First-principles data

Crystal & Symmetry & Functional & B$_0$ [GPa] & experiment \\
\hline
hexagonal LaAuGe & P6$_3$mc, no. 186 & DFT (r2SCAN) & 86 & - \\
orthorhombic MnFeGeO$_4$ & Pnma, no. 62 & r2SCAN+U+rVV10 & 131 & - \\
K2Ag4S3 & C2/m & r2SCAN+rVV10 & 42 & - \\
Mg5V3O8 & Cmcm & r2SCAN+U & 174 & - \\
rhombohedral CaMgZr$_2$N$_4$ & R$\bar{3}$m, no. 166 & DFT (r2SCAN) & 182 & - \\
Mn2MoO5 & I41/amd & r2SCAN+U & 95 & - \\
tetragonal RaTe$_3$ & P4$_2$/ncm, no. 138 & r2SCAN+rVV10 & 27 & - \\
Sc6Rh8Ir8Ge7 & Fm-3m & DFT (r2SCAN) & 205 & - \\
monoclinic CuZn$_3$O$_4$ & Pc, no. 7 & r2SCAN+U+rVV10 & 148 & - \\
rhombohedral Mg$_5$Mn$_3$O$_8$ & R$\bar{3}$m, no. 166 & r2SCAN+U & 163 & - \\
HgGaAsTe & P3m1 & DFT (r2SCAN) & 51 & - \\
tetragonal InReO$_4$ & I4$_1$md, no. 109 & DFT (r2SCAN) & 217 & - \\
β-CrPO4 & Cmcm & r2SCAN+U & 133 & - \\
C15 TiCr$_2$ & - & DFT (r2SCAN) & 213 & TiCr2 (C14, P63/mmc): bulk modulus = 159 GPa \\
cubic La$_{12}$Ni$_7$ & Im$\bar{3}$, no. 204 & DFT (r2SCAN) & 40 & - \\
monoclinic GdBiO$_3$ & P2$_1$/m, no. 11 & DFT (r2SCAN) & 95 & - \\
Fe20Be20AlSi19 & P4 & DFT (r2SCAN) & 214 & - \\
rhombohedral Pd$_3$Sn$_2$S$_2$ & R$\bar{3}$m, no. 166 & r2SCAN+rVV10 & 80 & - \\
monoclinic VCrCo$_2$Si$_2$ & P2$_1$/m, no. 11 & DFT (PBEsol) & 216 & - \\
orthorhombic LiInSnP$_2$S & Pca2$_1$, no. 29 & DFT (r2SCAN) & 45 & - \\
tetragonal Mn$_4$WN$_5$ & I$\bar{4}$, no. 82 & DFT (r2SCAN) & 128 & - \\
triclinic Ni$_2$Co$_2$SeS$_7$ & P1, no. 1 & DFT (r2SCAN) & 101 & - \\
K3MnGa2O6(OH)4 & P1 & DFT (r2SCAN) & 28 & - \\
RbK5Si6B18 & P-3m1 & DFT (r2SCAN) & 97 & - \\